Simulation summary

[HSE06 ΔSCF] SiO2 film on the Si(110) substrate, Si atom (bonded to 4 Si at 2.37 to 2.54 Å; 1.4 Å from the defect's centre; 0.3 Å into the Si from the interface) at an O vacancy (charge 0; 0.9 Å into the amorphous SiO2 from the interface) in a stack (remark: atoms' shifts narrowly missed their lab check; one small model of the interface; the frozen core made Si's shifts 12% too large in test molecules): Si 2p core-level shift relative to the same atom in the defect-free structure = -0.60 eV
[r2SCAN ΔSCF on HSE06 geometries] SiO2 on 4H-SiC(11-20), Si atom (bonded to 4 O at 1.58 to 1.62 Å; 3.8 Å from the defect's centre; 3.3 Å into the amorphous SiO2 from the other interface) at interstitial C (charge +2; 3.9 Å into the amorphous SiO2 from the interface) in a stack (remark: atoms' shifts narrowly missed their lab check; one small model of the interface; includes a wider rearrangement of the stack; not converged with the cell's size; the frozen core made Si's shifts 12% too large in test molecules; includes this model's interface dipole): Si 2p binding energy shift with respect to the average in the interior of defect-free 4H-SiC = 2.67 eV
[HSE06 ΔSCF] HfO2/SiO2 on Si0.75Ge0.25(001) strained to Si, Si atom (bonded to 1 O at 1.64 Å, 1 P at 2.33 Å and 2 Si at 2.33 to 2.35 Å; bonded to the added P; 0.7 Å into the Si0.75Ge0.25 from the Si0.75Ge0.25/SiO2 interface at the channel's lower face) at a Si dangling bond (backed by two Ge and one Si) with P in place of the Si (charge 0; 0.5 Å into the Si0.75Ge0.25 from the Si0.75Ge0.25/SiO2 interface at the channel's lower face) in a stack (remark: atoms' shifts narrowly missed their lab check; one small model of the interface; the alloy is an ordered stand-in; the frozen core made Si's shifts 12% too large in test molecules): Si 2p core-level shift relative to the same atom in the defect-free structure = 0.17 eV